DFT results

GeS2 (I-42d), (110) surface; r²SCAN; surface energy per unit area 0.5 J/m2
InGeTe2 (P21/c, monoclinic), (110) surface; r2SCAN+rVV10; surface energy per unit area 0.2 J/m2
Al2CS (I-42d, tetragonal), (110) surface; r²SCAN; surface energy per unit area 1.6 J/m2
ScRhO3 (R3c, rhombohedral), (0001) surface; r2SCAN+rVV10 (remark: may be polar); surface energy per unit area 2.0 J/m2
LuPtSn (P-62m, hexagonal), (11-21) surface; r²SCAN; surface energy per unit area 1.1 J/m2
BaSrHgSn (Amm2, orthorhombic), (001) surface; r²SCAN; surface energy per unit area 0.3 J/m2
Al2GeS (I-42d, tetragonal), (001) surface; r²SCAN; surface energy per unit area 1.0 J/m2
Co3NiB2 (Pma2, orthorhombic), (110) surface; r²SCAN; surface energy per unit area 2.7 J/m2
KV4O10F (Cm), (110) surface; r²SCAN; surface energy per unit area 0.2 J/m2
ZnB2Se4 (Pc), (010) surface; r2SCAN+rVV10; surface energy per unit area 0.4 J/m2
ZnSnO2 (Pca21, orthorhombic), (010) surface; r2SCAN+rVV10; surface energy per unit area 0.2 J/m2
MgAuSb (I-4c2, tetragonal), (112) surface; r2SCAN+rVV10; surface energy per unit area 0.8 J/m2